First-principles data

| crystal | space group | theory | result |
|---|---|---|---|
| ScGaO2 | P21/c | DFT (r2SCAN) | energy of formation -2.77 eV/atom |
| BaCo2O3 | Fdd2 | r2SCANh | computed band gap 3.01 eV |